r2SCAN meta-GGA gives Pt2NiSn (P4/mmm) an elastic shear modulus of 79.1 GPa, a tensile modulus of 210 GPa, a Poisson's ratio (μ) of 0.33, a ρ of 15.5 g/cm^3, a bulk modulus (K) of 206 GPa and a Ranganathan–Ostoja-Starzewski anisotropy index of 0.15.

r2SCAN meta-GGA predicts that Na3LiZnTeO6 (C2) has a magnitude of the Zn quadrupole coupling constant of 8.19 MHz, a highest ν_NQR(Zn) of 2.45 MHz, a zz component of the Te electric-field-gradient tensor in its principal axis system of -1.62 ×10²¹ V/m² and a Te-site field-gradient asymmetry parameter of 0.23.

r²SCAN+U gives MnGa4O8 (C2/m) a calculated slope of the minimum direct gap vs. ln(V/V_0) of -3.55 eV, a slope of ln(magnetic moment) vs. ln(volume) of 0.32 and a bulk modulus (K) of 156 GPa.

r2SCAN meta-GGA gives FeAu2 (I4/mmm) a 3d orbital population per Fe atom (occupied states) of 6.6, a centre of gravity of the occupied Fe 3d states with respect to the Fermi energy of -3.30 eV, a 5d orbital population per Au atom (occupied states) of 9.7 and a centre of gravity of the occupied Au 5d states with respect to the Fermi energy of -4.77 eV.

r2SCAN meta-GGA gives Ba7Ga(BO3)6 (R-3) a 2p orbital population per B atom (occupied states) of 1.1, a centre of gravity of the occupied B 2p states with respect to the Fermi energy of -3.86 eV, a 2p orbital population per O atom (occupied states) of 5.1 and a centre of gravity of the occupied O 2p states with respect to the Fermi energy of -2.33 eV.

r²SCAN+rVV10 shifted to the HSE06 gap predicts that Pb3Bi2Te2Se4 (R-3m) has a calculated E_onset − E_g of 0.54 eV, a lowest photon energy with direct absorption coefficient α_dir ≥ 10 μm⁻¹ of 1.72 eV, a linear absorption coefficient (direct transitions, 589 nm) of 27 per μm and an ideal solar cell efficiency for a 0.5 μm thick absorber with direct absorption only of 17.9 %.

r²SCAN+U predicts that Ce4UO10 (I4/m) has a magnetization M of 0.13 μB per atom.

r2SCAN meta-GGA gives ordered Ba0.5Ca0.5B6 (Fm-3m) an Im ε_inter at ħω = 0.5 eV of 0.00, an Im ε_inter at ħω = 0.75 eV of 0.01, an Im ε_inter at ħω = 1 eV of 0.01, an Im ε_inter at ħω = 1.25 eV of 0.03, an Im ε_inter at ħω = 1.5 eV of 0.06 and an Im ε_inter at ħω = 2 eV of 0.44.